Calculated properties

tetragonal Ta (P42/mnm), interstitial He atom, alternative low-energy site, He coordinated by 4 Ta, 1.88 Å from the nearest ideal Ta position | r2SCAN | partial charge on helium from Bader analysis: -0.20 e | volume of the He atom's Bader basin: 4.0 Å³
single He atom inserted into amorphous Ta4N5, in one cell, at the most stable site, with nearby atoms N 2.39, N 2.48, N 2.50, N 2.51, N 2.52, Ta 2.57, Ta 2.93, Ta 2.96, Ta 3.08, Ta 3.24 Å away | r2SCAN (remark: a learned potential made the glass) | AIM charge of He: -0.05 e | estimated partial volume per He atom: 5.0 Å³ | maximum host-atom displacement (Ta atom): 0.67 Å
silicon-rich hydrogenated amorphous silicon nitride (SiN:H) with 13% H (modelled as Si52N56H16), one He atom, at one cell's bottleneck, in a ring of 6 Si and 6 N atoms, centred 1.89 Å from the nearest atom of the undisturbed glass, closest contact He to N 2.14 Å, at the transition state | r²SCAN+rVV10 (remark: the glass is a bond-switching model) | Bader atomic charge Q(He): -0.06 e | max. atomic displ. (host atoms): 0.26 Å | strain energy E_strain of the host glass: 0.20 eV